{"formula": "Br adatom on the clean buckled-dimer Si(100)-p(2×2) surface", "case": "adsorbate density 0.85 nm^-2", "xc": "HSE06-D3//r²SCAN+rVV10", "remark": "the same calculation in r2SCAN+rVV10 missed its lab check", "E_ads (negative for stable adsorption) [eV]": -3.51, "adsorption energy referenced to half a gas-phase Br₂ molecule [eV]": -2.36}
{"formula": "AlH₂(hfac) on Ru(0001)", "case": "hfac: hexafluoroacetylacetonate", "xc": "rev-vdW-DF2", "remark": "this method missed its lab check; some starts fell apart, so it may be short-lived", "adsorption energy (negative values indicate binding) [eV]": -3.79, "formation energy relative to Al(s), H₂O(g), CH₄(g), HF(g) and H₂(g) [eV]": 5.00}
{"formula": "low-density non-crystalline InGaZnO₄ (mass density 5.53 g/cm³)", "case": "Ga atom (bonded to 4 O at 1.81 to 1.90 Å), sample 8, generated by quenching, no defect introduced", "xc": "LAK on r²SCAN geometries", "remark": "such values missed their lab check; a learned potential made the glass", "gallium-71 quadrupolar coupling C_Q [MHz]": 18.8}
{"formula": "atomic F adsorbed on α-cristobalite SiO2(101) with 2.4 OSiMe3 and 2.4 OH per nm²", "case": "coverage 0.61 per nm², reacted: on 1 Si, CH3 came loose from the slab, and in the surface 1 Si-C bond opened", "xc": "HSE06-D3//r²SCAN+rVV10", "remark": "not checked against measurements; one of several forms of this termination; other products may be lower", "reactive chemisorption energy, gas-phase reference (negative = exothermic) [eV]": -3.25}